Simulation summary

We ran r2SCAN on U2IrGe2 [C2/m] and found that its calculated band gap Eg is 0.00 eV.

When Co2NaNiO6 [#12] is calculated with r²SCAN+U, the ρ is 4.26 g/cm³ and the E_compound − E_competing phases is 53 meV atom⁻¹.

We ran r2SCAN on CdMg4Te5 [#160] and found that its magnetic moment is 0.00 μB per atom.

We ran r2SCAN on Mn3B [R-3m] and found that its largest atomic magnetic moment is 3.56 Bohr magnetons, its μ0M is 0.00 T, its magnitude of the spin polarization at the Fermi level is 0.0 % and its lowest energy among non-FM spin configurations, referenced to FM is -171 meV per magnetic atom.